First-principles data

Mn2CrO4 (space group C2/c); r2SCAN; volume per atom 11 A^3/atom
Y3IrGa3 (space group C2/m); r2SCAN; volume per atom 22 A^3/atom
BeZnSi2P4 (space group I-4); r2SCAN; volume per atom 18 A^3/atom
CaTa2N4 (space group Ama2); r2SCAN; volume per atom 12 A^3/atom